{"compound": "InGaZnO4 in a low-density amorphous state at 5.53 g/cm³", "system": "In atom (bonded to 5 O; to 6 O without the defect; 2.42 Å from the defect) at an O vacancy (charge +2; the missing O was bonded to 3 In and 1 Ga; nearest metals Ga at 2.1 Å, In at 2.4 Å, In at 2.4 Å, In at 2.6 Å and In at 3.1 Å)", "method": "r2SCAN", "remark": "such values missed their lab check, which had only other elements; a learned potential made the glass", "C_Q (e²qQ/h) of ¹¹⁵In [MHz]": 190, "EFG tensor asymmetry": 0.36}